Simulation summary

HSE06 predicts that a Be_C center in 4H-SiC (4H polytype, charge +1, spin 3/2, on the quasi-cubic site of C, about C3v symmetry, nucleus: Si with 4 C at 1.87 to 1.90 Å, 4.76 Å from the atom with the most spin, mean of 3 alike) (remark: this charge is never the stable one; the isotropic part lacks core polarization) has a ²⁹Si isotropic hyperfine coupling constant of -4.95 MHz and an anisotropic part b of the silicon-29 hyperfine interaction (where A∥ = a + 2b) of -1.12 MHz.